DFT results

| Compound | Symmetry | System | Theory | Remark | Result |
|---|---|---|---|---|---|
| Ca₂YNbO₆ | P2₁/c | - | r²SCAN | - | V/N 13 Å³ per atom |
| Hf₂₄Si₇CO₆₄ | P4̄2m | - | r²SCAN | - | V/N 10 Å³ per atom |
| BaDyFe4O7 | P1 | interstitial Li | r2SCAN+U | 4f moments left out | interstitial lithium binding energy 0.55 eV; insertion voltage V_ins (one Li atom added) 0.55 V; lattice volume expansion due to a single lithium interstitial 10.0 Å^3; net spin moment change of the simulation cell after inserting one lithium atom -1 μB |
| Mg₂TeI₂ | R3̄m | - | HSE06+D3 | - | total magnetic moment per atom 0.0 μB/atom |
| MgBeSn₂P₄ | I4̄ | - | r2SCAN+rVV10 | - | total magnetic moment per atom 0.0 μB/atom |
| YNi5Si3 | Pnma | (100) surface | r²SCAN | - | meta-GGA (r2SCAN) adsorption energy for *N -1.48 eV |
| ordered AgAlSe₀.₅S₁.₅ | C2 | - | r²SCAN | - | Fröhlich coupling constant for electrons 0.51; electron Fröhlich polaron binding energy E_pol 20.6 meV; m_p* (large electron polaron) 0.246 m0; high-frequency dielectric constant ε_∞ used in the polaron model 5.47; total (electronic + ionic) dielectric constant used for polaron modeling 7.9; mode-averaged longitudinal polar-optical phonon energy 40 meV |
| D022 TaNi₃ | - | (112) face | r²SCAN | on (112), next to Ni and Ta | final-state energy for CH₄ dissociation onto adjacent sites (r2SCAN) -0.63 eV |
| TiTaSi | I4/mmm | - | r²SCAN | - | total magnetic moment per atom 0.0 μB/atom |
| MgWF₆ | R3̄ | - | r2SCAN+U | - | V/N 13 Å³ per atom |
| CTGS | P321 | - | r²SCAN | - | total magnetic moment per atom 0.0 μB/atom |
| ordered CdTe₀.₂₅Se₀.₂₅S₀.₅ | I4̄ | neutral vacancy on the cadmium sublattice (V_Cd) | r2SCAN+rVV10 | - | change in net spin moment caused by a single vacancy 0.00 μB |
| Pd8Te | I4/mmm | - | r²SCAN | - | V/N 16 Å³ per atom |
| Nb2SiC | P63/mmc | no spin | r²SCAN | - | V/N 14 Å³ per atom |
| Cr₂Ta₂O₁₁ | R3̄m | scheme: MBD-FI, parts: layers | HSE06+MBD-FI (on r2SCAN+U+rVV10's structures) | - | interlayer binding energy (HSE06+MBD-FI) 20.3 meV/Å^2 |
| Zr2AlC MAX phase | P63/mmc | interstitial O | r²SCAN | - | interstitial oxygen binding energy 4.69 eV; lattice volume expansion due to a single oxygen interstitial 5.4 Å^3; net spin moment change of the simulation cell after inserting one oxygen atom 0.00 μB |
| NaLuTi2O6 | Pmn21 | (010) surface | r²SCAN | - | E_surf 1.0 J m⁻² |
| Li₂Mg₂Cu | R3̄m | (011̄2) face | r²SCAN | on (01−12), nearest to Cu and Li | r2SCAN activation energy for H₂ dissociation from the gas phase 0.443 eV; r2SCAN transition-state energy for H₂ dissociation 0.44 eV |
| Hf₂MoPd | P4/mmm | - | r²SCAN | - | rigidity modulus 61 GPa; Young's modulus 163 GPa |
| La₈LuSc₇O₂₄ | P1̄ | (203̄) face | r²SCAN | - | E_surf 1.2 J m⁻² |
| YTaC₂ | R3̄m | (101̄4) face | r2SCAN+rVV10 | - | E_surf 1.6 J m⁻² |
| Sc4C3 | I-43d | interstitial Se | r²SCAN | - | interstitial selenium binding energy -2.91 eV; lattice volume expansion due to a single selenium interstitial 36.5 Å^3; net spin moment change of the simulation cell after inserting one selenium atom 0.00 μB |
| LaYTe₃ | Cmcm | - | r²SCAN | - | formation energy -1.8 eV atom⁻¹ |
| CdAs2 | Pna21 | - | r2SCAN+rVV10 | - | total magnetic moment per atom 0.0 μB/atom |